DFT results

[GGA-PBEsol] ZnCuNiY (R3m), uniaxially strained by -1% along [112̄0]: volume = 16.4 Å³ per atom
[TASK] Pb₅Sn₃O₈ (I4mm): hole mass (harmonic mean over directions) = 1.358 m_e
[PET-MAD-S 1.6 (machine-learned potential)] Zn₃Mg₃SeTe₅ (P3m1) (remark: without LO-TO splitting): top optical phonon = 309 cm⁻¹
[PBEsol+DMFT] PtNb (P4/nmm): largest lasting moment of a d shell in the paramagnet = 0.082 μB, largest instantaneous moment of a d shell = 1.723 μB, mass enhancement of the quasiparticles = 1.086
[r²SCAN] IrMn₄Ta₅ (P4/mmm): elastic constant C44 = 100.8 GPa, Poisson's ratio (Hill average) = 0.331, longitudinal speed of sound in a polycrystal = 5.088 km/s, transverse speed of sound in a polycrystal = 2.555 km/s, elastic Debye temperature = 349.8 K
[r²SCAN] PdPtCo₂ (P4/mmm), ferromagnetic order: density of states within about 0.4 eV of the Fermi level = 0.854 states/eV per atom, spin polarisation near the Fermi level = -66.08 %, largest spin moment on one atom = 2.162 μB
[GGA-PBEsol] UAg₂F₈ (I4/mmm): bulk modulus = 34 GPa
[MACE-MPA-0 (machine-learned potential)] Ti2CoPd (P4/mmm): energy of formation = -0.45 eV per atom